Calculated properties

HSE06 on r²SCAN geometries run on amorphous phase of InGaZnO4 (3 K/ps quench), O atom (bonded to 1 In and 2 Ga at 1.79 to 2.25 Å), quenched sample no. 3, free of defects (remark: such values missed their lab check; a learned potential made the glass) finished: oxygen-17 quadrupolar coupling C_Q = 5.19 MHz